Compound; Space group; Case; Functional; Remark; Magnetic moment [μB/atom]
CoFeEu₆C₈; P1̄; -; DFT (PBEsol); doubtful; 2.52
V₃Se₄; P1̄; +0.75% uniaxial strain parallel to [001]; DFT (r2SCAN); doubtful: it relaxed to a cell whose proportions differ from the given one's by over 8%; 0.57
BiFeCa₂O₆; C2/m; -; HSE12; not the ground state; 0.50
CrAs2S4; P-1; -; DFT (LDA); -; 0.00
SiMnSe₄; C2/m; using the TiMnSe₄ cell parameters; r²SCAN+rVV10; -; 0.49
Sr2Au2CoO2Se2; I4/mmm; -; DFT (PBEsol); -; 0.26
GaMnNO; Pca2₁; -; hybrid DFT (HSE06); not the ground state; 1.25
InAu₂Pu₂; P4/mbm; -; DFT (r2SCAN); not the ground state; 2.22